orthorhombic Ba1 Ni1 S1 Te1 (Pmm2) by DFT (PBEsol) (remark: doubtful) → length of lattice vector a 4.543 Å
trigonal Hf1 S1 Se1 (P-3m1), P-3m1-type order, 25% pairs of dissimilar atoms by MACE-MPA-0+D3(BJ) (machine-learned potential) → total energy with respect to the P3m1 configuration with 25% unlike-atom pairs -10.51 meV atom⁻¹
Au4PbSnP4 (Amm2), -0.75% biaxial strain in the (001) plane by DFT (PBE) → atomic volume 21.1 Å^3/atom
orthorhombic Au2 Cd1 Li1 Pt4 (Pmmm) by PET-MAD-S 1.6 (machine-learned potential) → atomic volume 16.0 Å^3/atom